First-principles data

Task: estimate the HSE06 ΔSCF result for an added P atom (bonded to 4 Si at 2.33 to 2.36 Å; 3.7 Å into the Si from the interface) at P on Si's site with added H (charge +2; 2.7 Å into the Si from the interface) in a stack of SiO2/Si(001) stack (remark: atoms' shifts narrowly missed their lab check; one small model of the interface).
Answer: P 2p3/2 peak position in binding energy (zero at the Si VBM, one-point experimental calibration) 130.52 eV

Q: What does HSE06 ΔSCF on r²SCAN+rVV10 geometries give for a P atom (bonded to 3 O and C) of intact adsorbed BuPO3H2 on amorphous SiO2 with 4.1 F per nm² (coverage 0.69 per nm²) (remark: its lab check passed, but had no case like this; one small patch, and a learned potential made the glass; the surface is metastable, as it has a lower form)?
A: The P 2p3/2 core ionization energy (relative to the vacuum level of the surface with no adsorbate, calibrated using one experimental peak) is 141.06 eV.

Task: estimate the r²SCAN ΔSCF on r²SCAN+rVV10 geometries result for a P atom (in ClP; bonded to Cl, and to 2 O of the surface) of reacted PCl3 (split into ClP (on O) and 2 × Cl (on Zr)) on hydroxyl-covered monoclinic ZrO2(-111) with a bridging OH density of 4.5 × 10¹⁴ cm⁻² (adsorbate coverage of 0.75 per nm²) (remark: its lab check passed, but had no case like this; other products may be lower).
Answer: P 2p3/2 core ionization energy (relative to the vacuum level of the surface with no adsorbate, calibrated using one experimental peak) 137.46 eV

Q: What does r²SCAN ΔSCF on HSE06 geometries give for an added P atom (bonded to 3 Si at 2.24 to 2.26 Å; 0.9 Å into the Si from the interface) at a Si dangling bond (backed by three Si, a centre of the Pb family) with P in place of the Si (charge 0; 0.9 Å into the Si from the interface) in a stack of Si4O5N2 on Si(001) (remark: atoms' shifts narrowly missed their lab check; one small model of the interface)?
A: The P 2p3/2 peak position in binding energy (zero at the Si VBM, one-point experimental calibration) is 128.44 eV.